r2SCAN+rVV10 predicts that the band of the O-H stretch of hydrogen-bonded OH bonded to Si (the higher in wavenumber of 2 such; one mode per cell) at the reacting site after the step O-H* + O-Hf(OH)3* → (O)2Hf(OH)2* + H2O (earlier: HfCl4 binds at O-H and loses Cl as HCl, then H2O replaces the grafted group's Cl with OH, releasing HCl (three times)) on amorphous SiO2 with 4.1 OH/nm² (1.5 nm² cell) (remark: not checked against measurements; one small patch, and a learned potential made the glass; the product may have lower forms) has an IR band intensity per simulation cell (electric field along the surface normal) of 8.5 km/mol.

r2SCAN meta-GGA gives (001) cleavage with O replacing Si atoms at the fracture plane in MoSi2 (molybdenum disilicide) in I4/mmm, no. 139 (C11b structure, 2.44 O per nm² or 1 per 4 primitive cells of the plane, neutral cell, cut between atomic planes 1.33 Å apart, with Si outermost on both sides) an unrelaxed separation energy at an opening displacement of 2.2 Å of 3.871 J/m2 and a rigid separation energy in the large-separation limit of 4.174 J/m2.

HSE06 hybrid DFT predicts that V_Al + 2 H near the a-Al2O3/a-InGaZnO4 interface (1.8 Å into the amorphous Al2O3 from interface 1) (remark: one site in one model; includes a wider rearrangement of the stack; not checked against measurements) has an energy gained by binding 2 separate interstitial H atoms from 5.2 Å into a-Al2O3 (positive if bound), EF at the middle of the a-InGaZnO4 band gap of 2.56 eV and a binding energy relative to 2 separated H interstitials 5.2 Å deep in amorphous Al2O3 (positive for binding), with the Fermi level at the a-InGaZnO4 CBM of 2.56 eV.

RPBE + transition-state theory with a kT/h prefactor gives a Ge dangling bond (backed by two Ge and one Si) near the interface of SiO2 on relaxed Si0.25Ge0.75(001) (0.5 Å into the Si0.25Ge0.75 from interface 2, total charge 0, reaction: Ge• + HF → Ge-F + H) (remark: one path at one site in one model; a route with other bond changes is lower; not checked against measurements) a log₁₀ of the forward reaction rate (s⁻¹) including zero-point energy at 125 °C of -8.0, a log₁₀ of the forward reaction rate (s⁻¹) including zero-point energy at 400 °C of 0.8, a log10 of the ZPE-corrected reverse rate constant in s⁻¹ at 125 °C of 9.4 and a log10 of the ZPE-corrected reverse rate constant in s⁻¹ at 400 °C of 11.1.

transition-state theory on r2SCAN+rVV10 predicts that the reaction W-O + HBr → W-Br + H-O of one molecule with one W-O bond in amorphous WO3 (at one 1.69 Å bond picked as typical, with the attacked W bonded to 5 O, and the leaving O to 1 W) (remark: not checked against measurements; a learned potential made the glass; its cells are open ones, with large voids; the attacked bond doesn't fully break; no tunnelling or back reaction) has a log10 of the attempt frequency in s⁻¹ at 25 °C, including the zero-point energy factor of 11.3, a log10 of the attempt frequency in s⁻¹ at 400 °C, including the zero-point energy factor of 11.4 and a log10 of the attempt frequency in s⁻¹ at 900 °C, including the zero-point energy factor of 11.4.

r2SCAN+rVV10 on rescaled rev-vdW-DF2 geometries predicts that Ta in place of one N atom 0.8 Å below the N-terminated ε-TaN(10-11) surface (Ta relaxes off the site) (remark: the same calculation in rev-vdW-DF2 missed its lab check on pure metals; reference state: metastable, as a structure with a displaced host atom lies over 1 eV lower) has an energy of segregation from the corresponding site 4.8 Å deep to this site (negative if favorable) of -7.47 eV.

G0W0@ωB97X-D3(BJ)//ωB97X-D3(BJ) gives gaseous SiHFBr (name: bromofluorosilyl radical) (remark: not checked against measurements) a binding energy of occupied level 1, counted from the highest, with levels of like energy grouped of 9.3 eV, a binding energy of occupied level 2, counted from the highest, with levels of like energy grouped of 11.5 eV, a binding energy of occupied level 3, counted from the highest, with levels of like energy grouped of 11.9 eV, a binding energy of occupied level 4, counted from the highest, with levels of like energy grouped of 12.9 eV, a binding energy of occupied level 5, counted from the highest, with levels of like energy grouped of 13.3 eV and a binding energy of occupied level 6, counted from the highest, with levels of like energy grouped of 15.5 eV.

r2SCAN meta-GGA predicts that a Ga atom (bonded to 4 O at 1.82 to 1.91 Å) in amorphous phase of In-Ga-Zn-O with 1:2:1 cation stoichiometry (defect-free, quenched sample 5) (remark: such values missed their lab check; a learned potential made the glass) has a ⁷¹Ga quadrupolar coupling constant C_Q of 11.9 MHz and a ηQ of 0.85.

r2SCAN meta-GGA gives a complex of a zinc atom occupying an aluminum lattice site and a beryllium atom occupying an aluminum lattice site in wurtzite aluminum nitride (in its lowest form at each charge) (remark: not checked against measurements) a lowest eigenvalue of the elastic dipole tensor in charge state -1, with the Fermi level at the VBM (positive for lattice expansion) of -8.9 eV, an intermediate principal value of the elastic dipole tensor (positive = expansive) for charge state -1, Fermi level at the VBM of 3.8 eV and a most positive principal value of the elastic dipole tensor for charge state -1, Fermi level pinned at the VBM (positive for an expansive defect) of 4.1 eV.

HSE06 hybrid DFT gives interstitial H near the interface of SiO2 on GaN(1-100) (3.5 Å into the amorphous SiO2 from interface 2, bonded to 1 O at charge +1, bonded to 1 Si at charge -1, Fermi level at the VBM of GaN, against H2 molecules) (remark: one site in one model; not checked against measurements) a formation energy, charge state 0 of 2.36 eV and a formation energy, charge state -1 of 3.76 eV.

B3LYP-D4/C-PCM gives the aqueous oxidation of the Si-Si bond of SiH(OH)2-SiH3 (a silicon cluster model) by peracetic acid with HF (3 further explicit waters, etchant at 1 mol/L, its parts already together, multistep oxidation) (remark: this method missed its lab check) a free energy rise between the two structures that determine the ωB97M-V barrier (25 °C) of 46.6 kJ/mol.

a mean-field microkinetic model on RPBE//rev-vdW-DF2 (worse than guessing on published processes) predicts that CoSi2 thermal ALD (Co(iPrNC(Me)NiPr)2 pulse, then Si3H8 pulse) on the Co/Si-terminated (110) face of CoSi2 (doses: 10 Pa for 2 s then 100 Pa for 10 s, with 5 s purges, iPr-amd: N,N'-diisopropylacetamidinate) (remark: this model missed its lab check; the precursor already loosens a ligand as it lands; the model has no sink for the precursor's carbon, so any that stays limits growth; the precursor may be bound too weakly, as this method favours another spin; no growth of CoSi2; that may be false, as this functional puts deposition too far uphill) has a net areal density of Co atoms added per cycle at 200 °C of 0.00 atoms/nm², a net areal density of Si atoms added per cycle at 200 °C of 0.00 atoms/nm², a net areal density of Co atoms added per cycle at 300 °C of 0.00 atoms/nm², a net areal density of Si atoms added per cycle at 300 °C of 0.00 atoms/nm², a net areal density of Co atoms added per cycle at 400 °C of 0.00 atoms/nm² and a net areal density of Si atoms added per cycle at 400 °C of 0.00 atoms/nm².

ωB97M-V//ωB97X-D3(BJ) predicts that the gas-phase abstraction Rh(EtCp)(chd) + OH → Rh(cyclo[C(CH2CH2)CHCHCHCH])(chd) + H2O (chd: 1,3-cyclohexadiene) (remark: this method missed its lab check on activation energies) has a ΔH‡(298 K) relative to separated reactants on the doublet surface of -9.2 kJ/mol.

ωB97M-V/SMD//B3LYP-D4 gives the aqueous cleavage of the Si-O bond of Si(OH)3-OH by water (helped by NH4⁺) (3 further explicit waters, etchant at 1 mol/L, associative path) (remark: this method missed its lab check) a ΔE_elec of the reactant complex vs. separated reactants of -48.5 kJ/mol, an electronic energy ΔE of transition state 1 (hydrogen transfer and Si–O bond formation) referenced to the free reactants of 13.8 kJ/mol, an Eel(adduct intermediate) − Eel(separated reactants) of 13.5 kJ/mol, an electronic energy of TS2 (Si-O bond cleavage and H transfer) relative to the separated reactants of 15.0 kJ/mol and an electronic energy change from the isolated reactants to the product complex of -47.4 kJ/mol.

ωB97X-D3(BJ) gives the transition state of the gas-phase ligand exchange Ir(acac)3 + BH3 → IrH(acac)2 + BH2OC(CH3)(CHC(CH3)(O)) (singlet path, step 1 of 2; acac: acetylacetonate) a r(B–O) for the bond made in the reaction of 1.56 Å and a Mayer bond order of the new B–O bond made by the reaction of 0.65.

HSE06 ΔSCF on r2SCAN+rVV10 geometries predicts that a surface Ti atom (bonded to 2 F and 4 O, and to O of the adsorbate; 1.4 Å below the adsorbate-free surface's top heavy atom) beside intact adsorbed iPrOH on fluorinated anatase TiO2 (101), terminal F density 5.2 nm⁻², bridging F density 5.2 nm⁻² (coverage 0.86 per nm²) (remark: its lab check passed, but had no case like this; its calibration, in a metal, may not carry over; less sure, as electrons probably drifted into a level that the hole pulls down; functionals disagree widely; less sure for a transition metal in a compound) has a binding energy Eb of the titanium 2p3/2 level with respect to the vacuum level of the surface without adsorbates (calibrated to one measured line) of 466.31 eV.

binary-encounter-Bethe (BEB) theory on G0W0 levels//ωB97X-D3(BJ) gives gaseous GeMe2Br2 (name: dibromodimethylgermane) (remark: not checked against measurements) a total ionization cross section at an incident electron energy of 12 eV of 0.863 Å², a total ionization cross section at an incident electron energy of 15 eV of 3.45 Å², a total ionization cross section at an incident electron energy of 20 eV of 8.06 Å², a total ionization cross section at an incident electron energy of 30 eV of 13.9 Å², a total ionization cross section at an incident electron energy of 50 eV of 17.9 Å² and a total ionization cross section at an incident electron energy of 70 eV of 18.3 Å².

DD-RSH-CAM gives a chromium atom occupying an aluminum lattice site in Al2SbAs in P-4m2, no. 115 (an ordered alloy) (remark: spin-orbit coupling matters here, and is left out; less sure for a partly filled d or f shell; this method missed its lab check) a transition level ε(0/−1) measured from the VBM of 0.74 eV and a transition level ε(0/−1) measured down from the CBM of 0.69 eV.

r2SCAN+rVV10 gives polar orthorhombic (Pca21) ZrO2 with Sc on 12.5% of the cation sites and compensating vacancies on 3.12% of the O sites ((001) film at 0% biaxial strain, one quasi-random Zr28Sc4O62 cell) (remark: not checked against measurements) a calculated band gap Eg (counting any defect levels) of 4.05 eV.

rev-vdW-DF2 gives SiIOC(CH3)(CHC(CH3)(O)) adsorbed on Ni/Si-terminated NiSi(010) (axes b < a < c) a minimum adsorbate–surface C–Ni distance of 2.14 Å, a minimum adsorbate–surface C–Si distance of 1.98 Å, a minimum adsorbate–surface O–Si distance of 1.71 Å, a minimum adsorbate–surface Si–Ni distance of 2.25 Å, a d_min(Si_ads-Si_surf) of 2.39 Å and a longest C–C bond in the adsorbed species of 1.52 Å.

r2SCAN meta-GGA predicts that an O atom (bonded to 2 In, 1 Ga and 1 Zn; 3.48 Å from the defect) at an O vacancy with one H 4.4 Å away (charge +1; as H on metal; the missing O was bonded to 2 Ga and 1 Zn; the metals nearest to the vacant site are Ga at 1.8 Å, Ga at 2.0 Å, Zn at 2.7 Å, Zn at 2.9 Å and Zn at 3.2 Å) in amorphous InGaZnO4 cooled from the melt at 3 K/ps (remark: not checked against measurements; a learned potential made the glass; without the cell's charged background, about 0.2 eV higher per unit of positive charge; with the core hole its sign may differ) has an initial-state contribution to the O 1s binding energy shift from the average over O atoms in the defect-free film of 0.34 eV and a defect-induced initial-state shift in the O 1s binding energy of the same atom of -0.14 eV.

r2SCAN on HSE06 geometries gives a complex of a silicon atom occupying a hafnium lattice site and a sulfur atom occupying an oxygen lattice site in monoclinic hafnia in P2_1/c, no. 14 (charge +1, spin 1/2, on the O site with 4 Hf at a mean 2.20 Å, about C1 symmetry, nucleus: Si with 4 O at 1.66 to 1.83 Å and 1 S at 2.18 Å, part of the defect, 2.18 Å from the atom with the most spin) (remark: this charge is never the stable one; the isotropic part lacks core polarization) an isotropic hyperfine constant a(²⁹Si) of 8.63 MHz and an A_dip(²⁹Si) (A∥ = A_iso + 2A_dip) of 0.50 MHz.

CCSD(T)//ωB97X-D3(BJ) gives gaseous TeCl(NHtBu) (name: (tert-butylamido)chlorotellurium) (remark: not checked against measurements) an IP_vert of 8.23 eV, a vertical EA of 0.09 eV, an adiabatic electron affinity of 1.44 eV and a vertical detachment energy of the anion of 2.84 eV.

HISS gives H at an interstitial site in amorphous In-Sn-Zn oxide (In:Sn:Zn = 3:1:2 at. ratio) (remark: a learned potential made the glass; leaves out levels buried in the valence band) a site-to-site standard deviation of the filled Kohn-Sham H level, q = -1 of 0.18 eV.

r2SCAN-D4//ωB97X-D3(BJ) gives gas-phase dissociative electron capture by [Fe(CO)3(thf)] producing [Fe(CO)3]⁻ and neutral tetrahydrofuran (thf: tetrahydrofuran) (remark: not checked against measurements; a ground state's spin is unsure) a 0 K thermochemical threshold energy of -0.78 eV.

r2SCAN on HSE06 geometries predicts that a complex of a nitrogen atom occupying an oxygen lattice site and a nitrogen atom occupying an oxygen lattice site in zircon (ZrSiO4) (charge -1, spin 1/2, about C1 symmetry, nucleus: Si with 3 O at 1.62 to 1.63 Å and 1 N at 1.71 Å, 1.71 Å from the atom with the most spin) (remark: this charge is never the stable one) has a Voronoi spin population of the atom of 0.010 electrons.

RPBE ΔSCF on r2SCAN+rVV10 geometries predicts that a Cl atom (bonded to Si, and to Ti of the surface; Cl-Si 2.17 Å, Cl-surface Ti 2.71 Å) of intact adsorbed SiMeCl3 on pristine TiN(100) (coverage 0.86 per nm²) (remark: not checked against measurements; at best metastable, as a reacted form is lower) has a core-level Cl 2p3/2 binding-energy shift (relative to Cl bonded to Si in gaseous SiMeCl3, after adding the adsorbate-free surface's work function) of -3.52 eV.

rev-vdW-DF2 predicts that CH4 adsorbed on Al/Cu-terminated η2-CuAl(001) (axes b < c < a) (remark: this method missed its lab check on binding energies) has a harmonic free energy of adsorption at 10 Pa and 200 °C of 0.64 eV, a harmonic free energy of adsorption at 10 Pa and 300 °C of 0.79 eV and a harmonic free energy of adsorption at 10 Pa and 400 °C of 0.93 eV.

r2SCAN-D4/SMD//B3LYP-D4 gives the aqueous reaction S(O)2(OH)(OOH) + GeH(GeH3)3 → H2SO4 + Ge(OH)(GeH3)3 (undissociated molecules at 1 mol/L in pure water, no explicit solvent) (remark: checked against only a few measurements) a reaction free energy at 25 °C of -360.1 kJ/mol.

HISS gives C interstitial near the interface of SiO2 on the (0001) and (000-1) faces of 4H-SiC, model 3 (5.0 Å into the amorphous SiO2 from interface 2, the C face, (000-1), of 4H-SiC against SiO2, bonded to 1 O + 1 Si at charge +2, bonded to 1 O + 2 Si at charge -2, Fermi level at the VBM of 4H-SiC, against graphite) (remark: one site in one model; includes a wider rearrangement of the stack; the defect moves or rebonds away from this site; not checked against measurements) a formation energy, charge state -2 of 13.38 eV.

TASK on r2SCAN geometries predicts that CdTe (space group F-43m) doped with 9.0×10²⁰ cm⁻³ Sb occupying 6.25% of the Te sublattice (periodic array of neutral dopants, at the undoped r2SCAN+rVV10 lattice, no spin-orbit coupling) (remark: not checked against measurements) has a dopant scattering strength for holes 0.19 eV from the band edge at scattering vector 0.68 Å⁻¹, as rms matrix element times cell volume of 190 eV Å³.

HSE06 hybrid DFT gives V_O + 2 H near the a-HfO2/a-InGaZnO4 interface (2.0 Å into the amorphous InGaZnO4 from interface 2) (remark: one site in one model; the passivant doesn't stay bonded at the defect) a net spin magnetic moment in charge state +3 of 1 μB and a peak single-atom spin from Hirshfeld population analysis, on In, in the +3 charge state of 0.37 μB.